Calculated properties

Calculations on CuSnS$_{3}$ (R-3, #148) with r2SCAN+D3(BJ) yield a mass density of 4.475 g/cm³, a mean nearest-neighbour (NN) spacing of 2.256 Å, an a-axis lattice constant of 6.222 Å, a lattice parameter c of 18.49 Å and a mean bond length between the Cu site and its 3 nearest neighbours of 2.181 Å. Calculations on CoNi5 (P2/m) (+1.5% biaxial strain in the (100) plane) with MEAM (force field) yield a strain energy per atom of 5.360 meV/atom and an average of the two in-plane principal stresses (tension taken as positive) of 5.111 GPa. With DFT (PBEsol), we obtain for B-Ta2O5 (C2/c) a calculated energy gap of 3.1 eV. Experiment gives Ta2O5 (phase not stated) a band gap of 4.2 eV (300 K). With PBEsol0, we obtain for Cd$_{3}$S$_{2}$Se (P-4m2, #115) a calculated energy gap of 2.3 eV. With PBEsol+DMFT, we obtain for HfZr$_{2}$Pd$_{4}$As$_{4}$ (Pm, #6) a maximum long-time d-shell magnetic moment in the paramagnetic phase of 0.014 Bohr magnetons, an instantaneous d-shell moment (maximum over sites) of 0.773 Bohr magnetons and a mass enhancement m*/m of 1.012. With DFT (PBEsol), we obtain for Ti$_{3}$Rh$_{2}$Cu$_{2}$Al (Pmm2, #25) (+0.8% isotropic strain within the (001) plane) an average DOS within approximately ±0.2 eV of the Fermi level of 0.903 states/eV per atom, a strain energy per atom of 0.248 meV/atom and an average of the two in-plane principal stresses (tension taken as positive) of 0.443 GPa. With DFT (r2SCAN), we obtain for VSe (P6$_{3}$/mmc, #194) (remark: not the ground state) an a-axis lattice constant of 3.789 Å, a lattice parameter c of 6.198 Å, a mass density of 5.597 g/cm³, a mean nearest-neighbour (NN) spacing of 2.681 Å, a shortest center-to-vertex distance in the Se coordination polyhedron of 2.681 Å and a distance from selenium to the furthest atom in its first coordination sphere of 2.681 Å. Experimentally, it has a = 3.66, c = 5.95 Å (NiAs type). Calculations on LiZrCoPb (F-43m, #216) with hybrid DFT (HSE06) yield a calculated energy gap of 1.4 eV. With HISS+SOC, we obtain for AgTlS$_{2}$ (R-3m, #166) a calculated energy gap of 0.0 eV. As measured, AgTlS2 (phase not stated) has a band gap of 1.1 eV. Calculations on CSe$_{2}$ (Pa-3, #205) (2 GPa) with HSE06+D3 yield a mass density of 3.550 g/cm³, a mean nearest-neighbour (NN) spacing of 1.684 Å and a d$_{min}$(C–any atom) of 1.684 Å. With SOGGA, we obtain for Chevrel-phase Mo$_{3}$S$_{4}$ a heat of formation of -0.8 eV per atom. Calculations on TiSnPtS$_{6}$ (Cm, #8) with r2SCAN+rVV10 (remark: doubtful) yield a harmonic average of the effective mass of holes over crystal directions of 0.547 mₑ. With DFT (r2SCAN), we obtain for Lu$_{3}$AlTe$_{6}$ (R-3, #148) a harmonic average of the effective mass of holes over crystal directions of 0.259 mₑ. Calculations on BaSr$_{2}$RuSb$_{2}$O$_{6}$ (P3m1, #156) (+2% isotropic strain within the (0001) plane) with DFT (PBEsol) yield an average DOS within approximately ±0.4 eV of the Fermi level of 0.388 states/eV per atom, a strain energy per atom of 7.431 meV/atom and an average of the two in-plane principal stresses (tension taken as positive) of 3.791 GPa. With DFT (PBEsol), we obtain for Sr$_{2}$Ca$_{2}$SiGe (Imma, #74) (+3% (001) biaxial strain, out-of-plane dimension fixed) a harmonic average of the effective mass of holes over crystal directions of 0.376 mₑ, a strain energy per atom of 10.86 meV/atom and an average of the two in-plane principal stresses (tension taken as positive) of 1.852 GPa. With r2SCAN+D3(BJ), we obtain for ZrPt$_{2}$S$_{3}$Se$_{3}$ (P3m1, #156) a heat of formation of -0.9 eV per atom. With vdW-DF2, we obtain for Pd$_{10}$Au$_{2}$SeS (I4/mmm, #139) a calculated energy gap of 0.0 eV. With MS0, we obtain for Ta$_{2}$VS$_{6}$ (P-31m, #162) an average DOS within approximately ±0.2 eV of the Fermi level of 0.327 states/eV per atom, a spin polarization ratio near the Fermi energy of 8.06 % and a max. atomic spin moment m$_{s}$ of 1.674 Bohr magnetons. Calculations on VMnAl$_{2}$ (P4/mmm, #123) (+3% (001) biaxial strain, out-of-plane dimension fixed) with PBEsol+SOC yield an average DOS within approximately ±0.2 eV of the Fermi level of 0.760 states/eV per atom, a max. atomic spin moment m$_{s}$ of 2.357 Bohr magnetons and a magnitude of the largest atomic orbital magnetic moment of 0.026 Bohr magnetons. Calculations on LuPt2Ni (P4/mmm) with PET-OMat-S (machine-learned potential) yield a volume per atom of 16 Å³ per atom. Calculations on AgGa2PSe2 (I-4m2) with mBJ yield a calculated minimum vertical band gap of 1.403 eV. Calculations on RuCo$_{2}$GeSi$_{2}$ (Amm2, #38) (ε_[001] = -1%, uniaxial) with hybrid DFT (HSE06) yield an average DOS within approximately ±0.2 eV of the Fermi level of 0.197 states/eV per atom, a spin polarization ratio near the Fermi energy of 23.30 % and a max. atomic spin moment m$_{s}$ of 1.233 Bohr magnetons. Calculations on chalcopyrite MgSiP2 (I-42d) (-4.5% uniaxial strain along [110], other dimensions held) with LAK yield a harmonic average of the effective mass of holes over crystal directions of 0.436 mₑ. With DFT (PBEsol), we obtain for KGdTe$_{2}$ (R-3m, #166) (ε_[1-100] = +1%, uniaxial) a net magnetic moment μ of 1.8 μ_B/atom.